DFT results

Calculations on MgRh2Bi4 (R-3m) with DFT-r2SCAN yield a unit cell dimension a of 4.523 Å, a unit-cell edge length c of 28.97 Å, a ρ_calc of 10.35 g/cm^3, a mean nearest-neighbour distance of 2.790 Å and a minimum nearest-neighbour distance of 2.736 Å. Calculations on As-site Zn in ThCr2Si2-type BaRu2As2 (I4/mmm) (10% Zn) with DFT-r2SCAN yield a unit cell dimension a of 4.220 Å, a unit-cell edge length c of 12.02 Å, a ⟨dNN⟩ (dopant site, 4-fold coordination) of 2.495 Å and a volume change per atom of -0.474 %. Calculations on Te-site Br in Cu3NiTe4 (P-43m) (1 in 16) with DFT-PBEsol yield a unit cell dimension a of 5.614 Å, a ⟨dNN⟩ (dopant site, 4-fold coordination) of 2.765 Å and a volume change per atom of -1.044 %. With DFT-r2SCAN, we obtain for BaMgAu (P-62m) a unit cell dimension a of 8.313 Å, a unit-cell edge length c of 4.435 Å, a ρ_calc of 6.731 g/cm^3, a mean nearest-neighbour distance of 3.127 Å and an Au–neighbour distance averaged over the 6 closest atoms of 3.179 Å. Calculations on Cu2SiTe4 (I-42m) with DFT-r2SCAN yield a unit cell dimension a of 5.927 Å and a unit-cell edge length c of 11.04 Å. With DFT-r2SCAN, we obtain for Rh-site Ag in YRuRh2C (Cmmm) (1 in 12) a unit cell dimension a of 5.923 Å, a lattice constant b of 5.921 Å, a unit-cell edge length c of 4.103 Å, a ⟨dNN⟩ (dopant site, 2-fold coordination) of 2.201 Å and a volume change per atom of 1.033 %. With DFT-r2SCAN, we obtain for Ti-site Nb (site 1 of 2) in Ti3Rh2NiGaAl2 (Amm2) (11.1% Nb) a unit cell dimension a of 3.008 Å, a lattice constant b of 12.30 Å, a unit-cell edge length c of 7.107 Å, a ⟨dNN⟩ (dopant site, 13-fold coordination) of 2.826 Å and a volume change per atom of 0.318 %. With DFT-r2SCAN, we obtain for Ag-site Au in Hf4CoAg (P4/mmm) (1 in 4) a unit cell dimension a of 3.184 Å, a unit-cell edge length c of 11.30 Å, a ⟨dNN⟩ (dopant site, 12-fold coordination) of 3.051 Å and a volume change per atom of -0.185 %.